Computed values

Within PET-MAD-S 1.6 (machine-learned potential), WSiC2 in P63mc is found to have an elastic constant C44 of 81.19 GPa.